First-principles data

crystal	space group	system	theory	remark	result
Ti2Ru3Al	P4/mmm	+2.4% (001) biaxial strain	DFT (PBEsol)	-	lowest optical phonon at the zone centre (negative if imaginary) 107.1 cm⁻¹
TiGeO4	I-4m2	-3.6% (110) biaxial strain, out-of-plane dimension fixed	rigid-ion Morse (force field)	-	lowest optical phonon at the zone centre (negative if imaginary) 257.4 cm⁻¹
RbGeSbBr6	P312	-1% uniaxial strain along [0001]	DFT (PBEsol)	-	lowest optical phonon at the zone centre (negative if imaginary) 12.71 cm⁻¹; mean electronic relative permittivity 4.100; long-wavelength refractive index (mean over directions) 2.025
TiTa2C2	Immm	-	PET-OMAD-S (machine-learned potential)	-	lowest optical phonon at the zone centre (negative if imaginary) 158.8 cm⁻¹
Cu3Ga	Fm-3m	-	HISS	-	lowest optical phonon at the zone centre (negative if imaginary) 151.7 cm⁻¹
HfAg	P2_1/m	-	HSE12s	-	lowest optical phonon at the zone centre (negative if imaginary) 65.54 cm⁻¹
calcium thioaluminate	R-3m	-	MACE-MPA-0+D3(BJ) (machine-learned potential)	-	lowest optical phonon at the zone centre (negative if imaginary) 57.32 cm⁻¹
MnPt4	I4/m	-	DFT (PBEsol)	not the ground state	lowest optical phonon at the zone centre (negative if imaginary) 99.88 cm⁻¹
SnZr3	I4/mmm	-	HISS	-	lowest optical phonon at the zone centre (negative if imaginary) 127.5 cm⁻¹
Sn2AlTaO6	R-3	-	DFT (PBEsol)	-	lowest optical phonon at the zone centre (negative if imaginary) -100.7 cm⁻¹; mean electronic relative permittivity 7.386; long-wavelength refractive index (mean over directions) 2.718
NaCaLuH6	P-6	-0.5% (0001) biaxial strain	DFT (PBEsol)	-	lowest optical phonon at the zone centre (negative if imaginary) 48.60 cm⁻¹; mean electronic relative permittivity 4.779; long-wavelength refractive index (mean over directions) 2.186; birefringence (extraordinary less ordinary index) 0.025
TaPtRhZn	I-4m2	-	SevenNet-l3i5 (machine-learned potential)	-	lowest optical phonon at the zone centre (negative if imaginary) 82.25 cm⁻¹
Mg4ZnO5	C2/m	-	PET-MAD-S 1.6 (machine-learned potential)	-	lowest optical phonon at the zone centre (negative if imaginary) 155.7 cm⁻¹; mean lattice thermal conductivity at 300 K 13.93 W/(m K); mean lattice thermal conductivity at 300 K with a single isotope of each element 14.52 W/(m K)
HfNb2MoO6	R3	in the unit cell of HfV2MoO6	r2SCAN meta-GGA	doubtful: the cells may be in different spin or electronic states, so their differences needn't come from the stated change	lowest optical phonon at the zone centre (negative if imaginary) -192.9 cm⁻¹
CaZnAl2	R-3m	-	HSE06 hybrid DFT	-	lowest optical phonon at the zone centre (negative if imaginary) 53.71 cm⁻¹
NbPt	P4/mmm	in the unit cell of NbRh	DFT (PBEsol)	-	lowest optical phonon at the zone centre (negative if imaginary) 167.7 cm⁻¹
HfRe3S6Te2	P3m1	-	rVV10	-	lowest optical phonon at the zone centre (negative if imaginary) 12.27 cm⁻¹
beryllium acetylide	P4_2/mnm	-	rVV10	-	lowest optical phonon at the zone centre (negative if imaginary) -433.2 cm⁻¹
C40 vanadium disilicide	-	uniaxially strained by +2.4% along [11-20]	r2SCAN meta-GGA	-	lowest optical phonon at the zone centre (negative if imaginary) 157.6 cm⁻¹
K2AcLaSe4	P2/m	in the unit cell of K2AcLaS4	DFT (PBEsol)	-	lowest optical phonon at the zone centre (negative if imaginary) 46.22 cm⁻¹; mean electronic relative permittivity 5.640; long-wavelength refractive index (mean over directions) 2.375
CaInSeS	R3m	-	DFT (PBEsol)	-	lowest optical phonon at the zone centre (negative if imaginary) 80.50 cm⁻¹
MgIn2Se4	P-42m	-	r2SCAN meta-GGA	-	lowest optical phonon at the zone centre (negative if imaginary) 55.96 cm⁻¹; mean lattice thermal conductivity at 300 K 6.132 W/(m K); lattice thermal conductivity across the c axis at 300 K 6.847 W/(m K); lattice thermal conductivity along the c axis at 300 K 4.702 W/(m K); mean lattice thermal conductivity at 300 K with a single isotope of each element 6.260 W/(m K)
TiCoGe	P-62m	-3.6% uniaxial strain along [11-20], other dimensions held	DFT (PBEsol)	-	lowest optical phonon at the zone centre (negative if imaginary) 20.05 cm⁻¹
IrAl5	Pmmm	+2.4% biaxial strain in the (010) plane, other dimensions held	HISS	-	lowest optical phonon at the zone centre (negative if imaginary) 102.2 cm⁻¹
LuAuO2	P6_3/mmc	-	MACE-MPA-0 (machine-learned potential)	-	lowest optical phonon at the zone centre (negative if imaginary) 35.30 cm⁻¹
hafnium trialuminide	Pm-3m	at 12 GPa	MACE-MPA-0 (machine-learned potential)	-	lowest optical phonon at the zone centre (negative if imaginary) 228.7 cm⁻¹
Bi2STeCl2	P3m1	uniaxially strained by -1% along [0001]	PET-MAD-S 1.6+D3(BJ) (machine-learned potential)	-	lowest optical phonon at the zone centre (negative if imaginary) 21.94 cm⁻¹
Na2CuAsS4	I-42m	-	HSE06 hybrid DFT	-	lowest optical phonon at the zone centre (negative if imaginary) 69.32 cm⁻¹
MnCo	Pmma	at 4 GPa	SOGGA	-	lowest optical phonon at the zone centre (negative if imaginary) 165.9 cm⁻¹
HfZrCo2Zn	Imm2	uniaxially strained by +1.5% along [010]	r2SCAN meta-GGA	-	lowest optical phonon at the zone centre (negative if imaginary) 126.3 cm⁻¹
Au2Al	Cmc21	-	HSE06 hybrid DFT	doubtful: it relaxed to a cell whose proportions differ from the given one's by over 8%	lowest optical phonon at the zone centre (negative if imaginary) 43.62 cm⁻¹
Ru5Ni	P4/mmm	in the unit cell of Fe5Ni	DFT (PBEsol)	-	lowest optical phonon at the zone centre (negative if imaginary) 123.5 cm⁻¹